formula	space group	case	theory	ionization energy [eV]	expt.
(0001)-oriented Ir₂Ba₃O₉ surface	P6₃/mmc, #194	-	DFT-r2SCAN	4.82	-
(100)-oriented pyrite-type RuS₂ surface	-	-	DFT-r2SCAN	5.17	-
(010)-oriented Ca₃As₂O₈ surface	P2₁/c, #14	-	DFT-r2SCAN	7.28	-
(10-17)-oriented ordered MgSe₀.₅S₀.₅ surface	R-3m, #166	-	r2SCAN+rVV10	5.01	-
(0001)-oriented Pa₂Th₂O₉ surface	P-3m1, #164	-	DFT-r2SCAN	5.66	-
(101)-oriented NbBO₄ surface	I4₁/amd, #141	-	DFT-r2SCAN	7.44	-
(01-12)-oriented ReBr₃ surface	R-3m, #166	-	DFT-r2SCAN	6.08	-
(101)-oriented Sn₂HfS₄ surface	Pnma, #62	-	r2SCAN+rVV10	5.34	-
(001)-oriented In₃BiPb₂S₈ surface	C2/m, #12	-	DFT-r2SCAN	4.63	-
TlAcO3	P21/m	(110) surface	DFT-r2SCAN	5.35	-
(011)-oriented YPO₄ surface	P2₁/c, #14	-	DFT-r2SCAN	7.44	-
(110)-oriented Sn₂Li₂S₃ surface	C2/m, #12	-	r2SCAN+rVV10	4.25	-
(10-10)-oriented wurtzite ZnSe surface	-	-	r2SCAN+rVV10	5.93	ZnSe (F-43m): ionisation energy 6.76 eV
(010)-oriented NbKO₂F₂ surface	Pbcm, #57	-	DFT-r2SCAN	4.98	-
(010)-oriented As₂S surface	Cmcm, #63	-	r2SCAN+rVV10	4.66	-
(10-10)-oriented AlCoCu₂O₄ surface	P-3m1, #164	ISPIN = 1	DFT-r2SCAN	4.90	-
ThCu2P2	P-3m1	(0001) surface	r2SCAN+rVV10	4.55	-
(010)-oriented ZnGeN₂ surface	Pca2₁, #29	-	DFT-r2SCAN	6.11	-
(001)-oriented NaSb₅Te₈ surface	P2/m, #10	-	r2SCAN+rVV10	5.20	-
(110)-oriented ordered Ge₀.₇₅Si₀.₂₅O₂ surface	P-42₁m, #113	-	DFT-r2SCAN	8.06	-
(20-1)-oriented WAlO₄ surface	C2/m, #12	-	r2SCAN+U+rVV10	6.10	-
SiC	Pbca	(610) surface	DFT-r2SCAN	5.66	SiC (phase not stated): ionisation energy 6.5 eV (approximate value)
(111)-oriented SnZrTe₃ surface	Fddd, #70	-	DFT-r2SCAN	5.14	-
(010)-oriented PtLiSbS₃ surface	P2₁2₁2₁, #19	-	r2SCAN+rVV10	5.06	-
sulvanite (VCu₃S₄)	-	(100) surface plane	r2SCAN+rVV10	4.57	-
(001)-oriented PdTl₂As₄Se₈ surface	P-1, #2	-	r2SCAN+rVV10	5.25	-
(110)-oriented HfPb₂O₄ surface	Pbam, #55	-	DFT-r2SCAN	5.59	-
(001)-oriented Sn₂Rb₂O₃ surface	Pmmn, #59	-	DFT-r2SCAN	3.37	-
(001)-oriented Hg₂PoSe surface	I-42d, #122	-	r2SCAN+rVV10	5.34	-
Rb4SnO4	P21/c	(100) surface	DFT-r2SCAN	3.05	-
GaN	P42/mnm	(100) surface	DFT-r2SCAN	5.75	GaN (P63mc): ionisation energy 7.5 eV (p-type; sum of electron affinity and band gap)
Fe2SnS4	P-42m	(201) surface	DFT-r2SCAN	5.44	-